First-principles data

Compound & Space group & Functional & Ti–neighbour distance averaged over the 13 closest atoms [Å] \\
\hline
Zr2TiIr2RhIn3 & Amm2 & r²SCAN & 3.001 \\